monoclinic HgCdO2 (100) grown on cubic CdTe (110) was studied in r²SCAN+rVV10, where its ideal work of separation equals 0.694 J/m2, its smallest cross-interface atomic separation equals 2.29 angstrom and its interfacial dipole shift equals -0.348 eV.
Experimentally, ZrB2 (P6/mmm) has a formation enthalpy of -322.59 kJ/mol (298 K). Within DFT-r2SCAN, AlB2-type zirconium boride is found to have a ΔE_f of -1.1 eV/atom.
antifluorite Rh2P (100) grown on cubic CdSe (100) was studied in r²SCAN+rVV10, where its smallest cross-interface atomic separation equals 2.39 angstrom and its interfacial dipole shift equals 0.566 eV.
cubic KCl (100)/SiC (100) (F-43m) was studied in r²SCAN+rVV10 with HSE06 band edges, where its valence band offset of KCl with respect to SiC equals -4.23 eV and its conduction band offset of KCl with respect to SiC equals 0.140 eV.
Within r²SCAN+rVV10, Bi (0001) bonded to Ga2O3 (010) (β-gallia structure) (remark: this method failed a lab check: a work of adhesion's change between two substrates) is found to have an ideal work of separation of 0.560 J/m2, a work of adhesion (limited to the metal's work of cohesion) of 0.559 J/m2 and a contact angle (CA) of 37.2 degrees.
Within r²SCAN+rVV10, 1L PtTe2 on a Mo (111) electrode (remark: the sheet didn't stay whole) is found to have an unrelaxed work of adhesion of 2.69 J/m2, a sheet-to-surface distance of 1.83 angstrom, a work function Φ of the contact of 4.06 eV and a VL shift on addition of the two-dimensional layer of 0.639 eV.
Within r²SCAN+rVV10, zircon-type HfSiO4 (100) grown on rhombohedral Al4C3 (0001) is found to have an ideal work of separation of 0.910 J/m2, a smallest cross-interface atomic separation of 1.90 angstrom and an interfacial dipole shift of -0.348 eV.
rutile RuO2 (110) grown on orthorhombic ZrGe2 (021) was studied in r²SCAN+rVV10, where its ideal work of separation equals 2.36 J/m2, its smallest cross-interface atomic separation equals 1.83 angstrom and its work function difference (RuO2 minus ZrGe2) equals 0.725 eV.